DFT results

Y2Ni3PdGe4 (space group P-4m2) by r²SCAN => reflectance at 450 nm 42 %, reflectance at 550 nm 45 %, reflectance at 633 nm 55 %, reflectance at 650 nm 57 %